Crystal  Symmetry  Case  Method  Remark  Result
Ir  Fm-3m  randomly placed W atoms on Ir sites, 5.8 per 100 lattice sites  r²SCAN on PBEsol geometries  -  estimated relative weight of Ir states in the Fermi-level PDOS 96 %; estimated relative weight of W states in the Fermi-level PDOS 4 %
uncoated GaN(10-10) substrate  -  ordered monolayer of the carboxylic acid C7HF5O2 (R-COOH → RCOO* + H*, R = pentafluorophenyl, H* on a surface anion), 2.43 molecules per nm², 2 per cell  r²SCAN+rVV10 on rev-vdW-DF2 geometries  this kind of calculation missed its lab check; such changes were mostly too negative  work function shift ΔΦ on coating (vacuum-level step, excluding band bending) -0.45 eV
β-Si3N4(10-10) (NH2: 4.5 nm⁻², NH: 4.5 nm⁻²)  -  band of the scissor of NH2 bonded to Si (2 modes per cell) at the reacting site before the step N-H* + SiMe3(NMe2) → N-SiMe3* + HNMe2, 1.3 nm² cell  r²SCAN+rVV10  not checked against measurements  out-of-plane IR intensity per cell 41 km/mol
4H-SiC  -  complex formed by carbon on the silicon site and a vanadium-on-silicon substitution, 4H polytype, charge -1, spin 1, on the quasi-cubic site of Si and the quasi-cubic site of Si, about C1 symmetry, nucleus: C with 4 C at 1.61 to 1.68 Å, part of the defect, 3.06 Å from the atom with the most spin  PBEsol on HSE06 geometries  -  isotropic ¹³C hyperfine coupling constant 30.6 MHz; anisotropic ¹³C HFC A_aniso (A∥ = A_iso + 2A_aniso) 1.03 MHz; site spin magnetisation (Voronoi-cell integration) 0.023 electrons
CH3O on Ru(10-15) with 1.2 DMBD nm⁻² preadsorbed  -  1.69 nm² cell, dmbd: 2,3-dimethylbutadiene  rev-vdW-DF2  -  Bader net charge Q_ads -0.51 e; work function change upon adsorption, ΔΦ -0.07 eV; highest harmonic vibrational frequency of the adsorbate 2972 1/cm
acid dissociation [Fe(C6H5O7)(H2O)3]⁻ ⇌ [Fe(C6H5O7)(OH)(H2O)2]²⁻ + H⁺ in aqueous solution  -  ligand, in any protonation state: citrate  PBE0-D3(BJ)/SMD//B3LYP-D4 with no outer waters and a literature proton hydration energy  the same calculation in ωB97M-V/SMD missed its lab check; the method's mean absolute error on like measurements is 4.1 log units  −log K_a at 25 °C 12.8
HBr on α-quartz SiO2(0001) with 9.7 F per nm²  -  coverage 0.70 per nm², intact  r²SCAN+rVV10  not checked against measurements  adsorption energy (negative if bound) -0.20 eV
α-Al2O3  -  complex formed by a fluorine-on-oxygen substitution and a hydrogen interstitial defect, net spin 1 μB at charge +3 and 0 μB at charge +2, in a metastable form at charge +3  r2SCAN  the pair isn't bound at some charges; one charge would lose its carrier to a band; such energies were too low in their lab check  vertical luminescence energy for conduction-band electron capture, initial defect charge +3 6.35 eV; vertical photoionization energy for hole emission from charge state +3 0.80 eV
monoclinic HfO2  P21/c  boron-on-hafnium substitution, charge +3, B relaxed off the site, like an interstitial beside a vacancy, no free-carrier scattering, 1e20 defects/cm³, averaged over directions  PBEsol (partly with r²SCAN force constants) + T-matrix and Boltzmann transport  the same calculation in r2SCAN missed its lab check on dopants that give free carriers; the defect's scattering is probably a little low; the host's anharmonic force constants fit less well than usual  phonon thermal conductivity at 300 K with mean free paths limited to 20 nm by boundary scattering 4.17 W/(m·K); phonon thermal conductivity at 300 K with mean free paths limited to 100 nm by boundary scattering 5.97 W/(m·K); phonon thermal conductivity at 300 K with mean free paths limited to 1000 nm by boundary scattering 8.12 W/(m·K)
gallium zinc oxide (amorphous, 2 Ga per 1 Zn)  -  O atom (bonded to 2 Ga and 1 Zn; 1.80 Å from the defect) at interstitial H (charge +1; as a hydroxyl; nearest metals Ga at 2.4 Å, Zn at 2.5 Å, Ga at 2.6 Å, Ga at 3.0 Å and Ga at 3.1 Å)  r2SCAN  not checked against measurements; a learned potential made the glass; without the cell's charged background, about 0.2 eV higher per unit of positive charge; with the core hole its sign may differ  O 1s binding energy shift without final-state effects, relative to the O average in the defect-free film 0.38 eV; ΔE_B(O 1s, initial state) with respect to the same site in the defect-free cell 0.62 eV
MgO  Fm-3m  Tc on Mg's site, charge -1, atom: Mg with 6 O at 1.98 to 2.11 Å, 4.2 Å from the defect  HSE06 ΔSCF on r²SCAN geometries  such values missed their lab check, which had only other elements; the frozen core may make Mg's shifts 10 to 20% too large  change in magnesium 2p binding energy from its perfect-crystal value -0.52 eV
monoclinic ZrO2  P21/c  rhodium-on-zirconium substitution, charge 0, spin 1/2, about C1 symmetry, nucleus: Zr with 7 O at 2.07 to 2.27 Å, 3.61 Å from the atom with the most spin  PBEsol on HSE06 geometries  -  site spin magnetisation (Voronoi-cell integration) 0.003 electrons
gas-phase reaction of Pt(CH3)2(CO) with SiH2Cl2 giving the oxidative-addition product Pt(SiH2Cl)(CH3)2Cl(CO)  -  -  r²SCAN-D4//ωB97X-D3(BJ)  the same calculation in ωB97M-V missed its lab check on activation energies  activation enthalpy at 298 K relative to the separated reactants on the singlet surface -25.9 kJ/mol
Mo(110)/a-Al2O3/Mo(110) stack with 6.2 extra O atoms per nm²  -  O atom (bonded to 2 Al at 1.70 to 1.72 Å with an angle of 142°; 3.1 Å from the defect's centre; 2.7 Å into the amorphous Al2O3 from the electrode's outer plane) at Si on Mo's site (0.3 Å into the electrode from the electrode's outer plane) in a stack  r²SCAN ΔSCF  atoms' shifts narrowly missed their lab check; one small model of the interface; the stack has a lower, rebuilt form  defect-induced shift in the O 1s binding energy of the same atom -0.69 eV
cleavage of the Si–O bond by aqueous OH⁻ in the Si(OSiH3)F2-OSiH3 cluster model of SiO2  -  6 further explicit waters, etchant at 1 mol/L, associative path  ωB97M-V/C-PCM//B3LYP-D4  this method missed its lab check  relative free energy ΔG of the adduct INT3 at 25 °C with the separated reactants as reference 18.5 kJ/mol; relative Gibbs energy of TS4 (hydrogen transfer, 25 °C, separated reactants taken as zero) 21.2 kJ/mol; ΔG of adduct intermediate IM4 with respect to the separate reactants at 25 °C 8.7 kJ/mol; free-energy difference at 25 °C (fifth intermediate, an adduct, minus separated reactants) 7.0 kJ/mol; G(product complex) − G(separated reactants) at 25 °C -36.3 kJ/mol
6-layer WSe2 slab with layer registry AbA BcB CaC AbA CaC AbA, anions in capitals  -  sites lettered from the bottom, anions in capitals  r²SCAN+rVV10  not checked against measurements  change in average atomic-site electrostatic potential from layer 1 to layer 2 (numbered from the bottom up) -40.1 mV; electron transfer into layer 2 from the underlying layer 1 1.34 ×10¹² cm⁻²; change in average atomic-site electrostatic potential from layer 2 to layer 3 (numbered from the bottom up) -48.7 mV; electron transfer into layer 3 from the underlying layer 2 1.45 ×10¹² cm⁻²; change in average atomic-site electrostatic potential from layer 3 to layer 4 (numbered from the bottom up) -47.7 mV; electron transfer into layer 4 from the underlying layer 3 1.47 ×10¹² cm⁻²
gallium zinc oxide (amorphous, 1 Ga per 1 Zn)  -  O atom (bonded to 3 Zn at 1.89 to 1.91 Å), defect-free, quenched sample 3  r2SCAN  such values missed their lab check; a learned potential made the glass  C_Q(¹⁷O) 5.20 MHz; asymmetry parameter of the nuclear quadrupole interaction 0.50
hexagonal La2O3  P-3m1  Al on La's site next to interstitial H, charge 0, spin 1/2, about C1 symmetry, nucleus: La with 7 O at 2.33 to 2.75 Å, 3.86 Å from the atom with the most spin  PBEsol on HSE06 geometries  this charge is never the stable one; the cell is far too small for this state  site spin magnetisation (Voronoi-cell integration) 0.008 electrons
dissociation of adsorbed Zr(C2H5)Br3 into Zr(C2H4)Br3* and H* on Al-terminated ZrAl3(110) (D0₂₃ structure)  -  -  r²SCAN+rVV10//rev-vdW-DF2  the same calculation in rev-vdW-DF2 missed its lab check; the barrier may be too low, as DFT didn't follow the whole path  barrier height from the adsorbed reactant to the transition state 0.72 eV
β-Ga2O3  C2/m  complex formed by an indium-on-gallium substitution and a titanium-on-gallium substitution, charge +1, on the Ga site with 6 O at 1.94 to 2.07 Å  r2SCAN  such values missed their lab check, which had only other elements  initial-state chemical shift of the gallium 2p binding energy for one atom 3.0 Å from the centre of the defect, referenced to the perfect lattice 0.55 eV; initial-state chemical shift of the gallium 2p binding energy for one atom 4.1 Å from the centre of the defect, referenced to the perfect lattice 0.35 eV; initial-state chemical shift of the gallium 2p binding energy for one atom 4.2 Å from the centre of the defect, referenced to the perfect lattice 0.28 eV; Ga 2p binding energy shift from the defect-free crystal in the initial-state approximation, for one atom 4.3 Å from the defect centre (lower value of 2 site types at this distance) 0.46 eV; initial-state Ga 2p core-level shift (CLS, binding-energy scale) from pristine bulk for one atom in the shell 4.3 Å from the defect center, higher in value of the shell's 2 site classes 0.54 eV; Ga 2p binding energy shift from the defect-free crystal in the initial-state approximation, for one atom 4.6 Å from the defect centre (lower value of 2 site types at this distance) 0.20 eV
C diffusion along the coincidence interface of Mo(110) with Si-terminated 3C-SiC(111)  -  matched at 6:5 surface cells, rotated by 19.5°, SiC strained by 2.3% and 0.2%  RPBE  the same calculation in r2SCAN missed its lab check; an idealized interface  Q = E_f + E_m along [-111] (E_f = 0 if no defect must form) 1.16 eV; Q = E_f + E_m along [1-12] (E_f = 0 if no defect must form) 1.68 eV; minimum activation energy over directions, referenced to bulk diffusion -0.08 eV; Q_gb,min − Q_bulk + E_seg -1.49 eV
gas-phase oxidative addition Ru(cymene) + CH3OH → RuH(cymene)(CH3O)  -  cymene: p-cymene  transition-state theory with Eckart tunneling on PBE0-D3(BJ)//ωB97X-D3(BJ) (ωB97X-V for some structures)  the same calculation in ωB97M-V missed its lab check on rates; needs a change of spin, so may be far slower; another path, which needs no crossing of spins, may set the rate; may be far slower at low pressure  common logarithm of the limiting high-pressure second-order rate constant in cm³/(molecule·s) at 100 °C via the singlet pathway -15.0; common logarithm of the limiting high-pressure second-order rate constant in cm³/(molecule·s) at 200 °C via the singlet pathway -15.2; common logarithm of the limiting high-pressure second-order rate constant in cm³/(molecule·s) at 300 °C via the singlet pathway -15.3; common logarithm of the limiting high-pressure second-order rate constant in cm³/(molecule·s) at 400 °C via the singlet pathway -15.3
amorphous In-Ga-Zn oxide (In:Ga:Zn = 2:3:1)  -  Ga atom (bonded to 5 O; 3.68 Å from the defect) at an O vacancy holding one H (charge -1; as H on metal; the missing O was bonded to 2 In, 1 Ga and 1 Zn; nearest metals In at 2.1 Å, Zn at 2.1 Å, Ga at 2.3 Å, In at 2.9 Å and Ga at 3.4 Å)  HSE06 on r²SCAN geometries  such values missed their lab check; a learned potential made the glass; it may ionize in a larger cell; metals trap two of the electrons, and in HSE06 such forms are almost never as stable as charge +1  gallium-71 quadrupolar coupling C_Q -22.1 MHz
wurtzite AlN  P63mc  Sn on Al's site, charge 0, spin 1/2, about Cs symmetry, nucleus: Sn with 4 N at 2.10 to 2.16 Å, part of the defect and with the most spin  DD-PBE0 on HSE06 geometries  this charge is never the stable one; the isotropic part lacks core polarization  a_iso(¹¹⁹Sn) -10711 MHz; ¹¹⁹Sn dipolar hyperfine coupling T (A∥ = a_iso + 2T) -110 MHz
indium gallium oxide (amorphous, 1 In per 5 Ga)  -  O atom (bonded to 3 Ga; 2.26 Å from the defect) at interstitial H (charge -1; as a hydroxyl; nearest metals Ga at 2.2 Å, Ga at 2.3 Å, Ga at 2.3 Å, Ga at 2.6 Å and Ga at 2.7 Å)  r2SCAN  not checked against measurements; a learned potential made the glass; metals trap two of the electrons, and in HSE06 such forms are almost never as stable as charge +1; includes a lasting rearrangement of the glass; without the cell's charged background, about 0.2 eV higher per unit of positive charge; with the core hole its sign may differ  O 1s binding energy shift without final-state effects, relative to the O average in the defect-free film -0.27 eV; ΔE_B(O 1s, initial state) with respect to the same site in the defect-free cell -0.25 eV
initially bare Si(111), with adatoms and rest atoms (2×2), after adsorbing 5.2 F per nm²  -  reaction F(g) → F(surface), 1.53 nm² cell  HSE06//r²SCAN+rVV10  r2SCAN+rVV10 missed its lab check on metals; a rebuilt layer, which a real surface needn't reach  average reaction energy from zero to this coverage -5.50 eV
bilayer of a-Al2O3 on top of a-SiO2  -  O atom (bonded to 3 Al at 1.76 to 1.81 Å; 3.2 Å from the defect's centre; 0.3 Å into the amorphous Al2O3 from the interface) at interstitial H (charge +1; 1.5 Å into the amorphous SiO2 from the interface) in a stack  r²SCAN ΔSCF on HSE06 geometries  atoms' shifts narrowly missed their lab check; one small model of the interface; includes a wider rearrangement of the stack; not converged with the cell's size  O 1s binding energy shift relative to the average inside the defect-free amorphous Al2O3 1.13 eV
the aqueous oxidation of the Si-Si bond of Si(SiH3)2F-SiH3 (a cluster model of silicon) by H2SO5  -  3 further explicit waters, etchant at 1 mol/L, its parts already together, an alternative to the lowest path found, one-step oxidation  r²SCAN-D4/SMD//B3LYP-D4  this method missed its lab check  maximum Gibbs energy rise from the reactants or any minimum to a later transition state at 25 °C 66.8 kJ/mol
bare TiN (100) substrate  -  surface Ti atom (bonded to 5 N, and to I of the adsorbate; 0.1 Å below the adsorbate-free surface's top heavy atom; one of 2 alike) beside the adsorbed product of the step SiH2I2 → SiH2I* + I*, coverage 0.86 per nm²  r²SCAN on r²SCAN+rVV10 geometries  the program warned about the relaxation's electronic state; the product may have lower forms  Bader atomic charge q(Ti) in the electronic ground state 1.85 e; Bader atomic charge q(Ti) in the core-hole final state, hole charge counted 1.47 e; range (max − min) of Ti 2p3/2 shifts over like atoms in the initial-state approximation 0.13 eV
single water molecule incorporated molecularly or as two hydroxyl groups in amorphous indium gallium zinc oxide (In:Ga:Zn = 1:4:1)  -  -  HISS  a learned potential made the glass; not checked against measurements, and a related check on crystals missed  σ(E_2OH − E_molecular) at sites beside voids 0.43 eV
bare Cu2O (111) substrate  -  O atom (in C4H10AlO; bonded to C and Al) of reacted AlMe2(OiPr) (split into C4H10AlO (on Cu and O) and CH3 (on O)), coverage 0.81 per nm²  HSE06 ΔSCF on r²SCAN+rVV10 geometries  not checked against measurements; another termination may be more stable; the surface is metastable, as it has a lower form; includes a rearrangement of the slab; other products may be lower  ΔE_B(O 1s) relative to gas-phase Al(CH3)2(OiPr) (O bonded to C and Al) -0.64 eV
gas-phase addition MoO2(pentane-2,4-dionato)2 + CH3OH → MoO(CH3O)(pentane-2,4-dionato)2(OH)  -  acac: acetylacetonate  transition-state theory with Eckart tunneling on PW6B95-D3(BJ)//ωB97X-D3(BJ)  not checked against measurements; part of the path wasn't followed, so the barrier may be higher; may be far slower at low pressure  log10 k_HPL at 100 °C (k in cm³/molecule/s) -28.6; log10 k_HPL at 200 °C (k in cm³/molecule/s) -25.8; log10 k_HPL at 300 °C (k in cm³/molecule/s) -24.0; log10 k_HPL at 400 °C (k in cm³/molecule/s) -22.7